Simulation summary

Task: estimate the r2SCAN+rVV10 result for the reaction I(g) → I(surface) on initially bare Al(110), after adsorbing 2.2 I per nm² (0.90 nm² cell) (remark: this method missed its lab check).
Answer: average ΔE of reaction over the coverage range from zero to the present coverage -2.81 eV

Q: What does RPBE//r2SCAN+rVV10 give for the reaction 1/2 F2(g) → F(surface) on initially clean Ge(100)-p(2×2) with buckled dimers after adsorption of 6.3 F atoms per nm² (1.28 nm² cell) (remark: r2SCAN+rVV10 missed its lab check on metals)?
A: The average ΔE of reaction over the coverage range from zero to the present coverage is -3.28 eV and the average reaction energy from 4.7 per nm² to this coverage is -3.18 eV.

Q: What does r2SCAN+rVV10 give for the reaction HBr(g) → HBr(surface, split or whole) on HfO$_2$ (amorphous, initially bare) after HBr adsorption to a surface coverage of 10.0 per square nanometer (1.20 nm² cell) (remark: not checked against measurements; a rebuilt layer, which a real surface needn't reach; one patch of a glass that a learned potential made)?
A: The average ΔE of reaction over the coverage range from zero to the present coverage is -1.16 eV and the average reaction energy from 7.5 per nm² to this coverage is -0.55 eV.

Q: What does HSE06//r2SCAN+rVV10 give for the reaction H(g) → H(surface) on H/Si(111), coverage 11.7 H nm⁻², adsorbed on the clean 2×2 adatom/rest-atom reconstruction (1.53 nm² cell) (remark: r2SCAN+rVV10 missed its lab check on metals; a rebuilt layer, which a real surface needn't reach)?
A: The average ΔE of reaction over the coverage range from zero to the present coverage is -3.01 eV.

Q: What does rev-vdW-DF2//r2SCAN+rVV10 give for the reaction Cl(g) → Cl(surface) on initially bare Ag(111), after adsorbing 1.2 Cl per nm² (0.86 nm² cell) (remark: r2SCAN+rVV10 missed its lab check)?
A: The average ΔE of reaction over the coverage range from zero to the present coverage is -3.07 eV.

Task: estimate the r2SCAN+rVV10 result for the reaction 1/2 F2(g) → F(surface) on TiN(100) slab, initially bare, with F surface coverage of 1.4 atoms per square nanometre (0.71 nm² cell) (remark: not checked against measurements).
Answer: average ΔE of reaction over the coverage range from zero to the present coverage -4.66 eV

Task: estimate the r2SCAN+rVV10 result for the reaction NH2(surface) + 1/2 Cl2(g) → Cl(surface) + 1/2 N2(g) + H2(g) on rearranged form of α-cristobalite SiO2(101) with NH2, after replacing 3.7 NH2 per nm² by Cl (1.63 nm² cell) (remark: not checked against measurements; the surface is metastable, as it has a lower form).
Answer: average ΔE of reaction over the coverage range from zero to the present coverage -0.25 eV

Q: What does (RPA+rSE)@PBEsol//r2SCAN+rVV10 give for the reaction O(surface) + 2 HCl(g) → 2 Cl(surface) + H2O(g) on initially clean α-Al$_2$O$_3$(0001) surface with 0.7 O atoms per nm² each replaced by 2 Cl (1.37 nm² cell) (remark: not checked against measurements)?
A: The average ΔE of reaction over the coverage range from zero to the present coverage is -1.39 eV.